| compound | symmetry | case | method | nuclear quadrupole coupling constant (NQCC) of gallium-69 [MHz] | nuclear quadrupole coupling asymmetry η | spin-up minus spin-down electron count in the atom's Voronoi cell [electrons] | l = 0 projected spin population in the atom's PAW sphere [electrons] | atomic p spin population ρ$_p$ (PAW sphere) [electrons] | atomic d spin population ρ$_d$ (PAW sphere) [electrons] |
|---|---|---|---|---|---|---|---|---|---|
| wurtzite GaN | P63mc | Cd on Ga's site next to Si on Ga's site, charge +1, spin 1/2, about C1 symmetry, nucleus: Ga with 4 N at 1.93 to 1.95 Å, 1.95 Å from the atom with the most spin, the lower in isotropic coupling's size of 2 such | DFT-HSE06 | 15.3 | 0.14 | -0.007 | -0.005 | -0.009 | 0.007 |